[PBEsol+DMFT] Ni14GaAl (P4/mmm), neutral Al antisite on the Ni site (site 2 of 5), 32-atom cell: maximum long-time d-shell magnetic moment in the paramagnetic phase = 0.263 μ_B, largest unscreened (instantaneous) d-shell local moment = 1.046 μ_B
[PBEsol+DMFT] Zr2TiGa2 (P4/mbm): maximum long-time d-shell magnetic moment in the paramagnetic phase = 0.712 μ_B, largest unscreened (instantaneous) d-shell local moment = 1.724 μ_B, quasiparticle mass enhancement 1/Z = 1.386
[PBEsol+DMFT] MoFe4 (I4/mmm): maximum long-time d-shell magnetic moment in the paramagnetic phase = 1.969 μ_B, largest unscreened (instantaneous) d-shell local moment = 2.455 μ_B
[PBEsol+DMFT] Hf2MoFe3 (R-3m) (remark: not the ground state): maximum long-time d-shell magnetic moment in the paramagnetic phase = 0.446 μ_B, largest unscreened (instantaneous) d-shell local moment = 1.838 μ_B
[PBEsol+DMFT] ZrNbBi (Fmmm): maximum long-time d-shell magnetic moment in the paramagnetic phase = 0.051 μ_B, largest unscreened (instantaneous) d-shell local moment = 1.699 μ_B, quasiparticle mass enhancement 1/Z = 1.054
[PBEsol+DMFT] MnSiGe (Fmm2): maximum long-time d-shell magnetic moment in the paramagnetic phase = 0.977 μ_B, largest unscreened (instantaneous) d-shell local moment = 2.043 μ_B, quasiparticle mass enhancement 1/Z = 3.059
[PBEsol+DMFT] Li6CuB4O10 (P1), neutral O vacancy (site 8 of 10), 42-atom cell: maximum long-time d-shell magnetic moment in the paramagnetic phase = 0.841 μ_B, largest unscreened (instantaneous) d-shell local moment = 0.934 μ_B
[PBEsol+DMFT] Sr2FeAsO6 (I4/m), Mn substituting for Fe, 1 in 4 (remark: not the ground state): maximum long-time d-shell magnetic moment in the paramagnetic phase = 4.655 μ_B, largest unscreened (instantaneous) d-shell local moment = 4.689 μ_B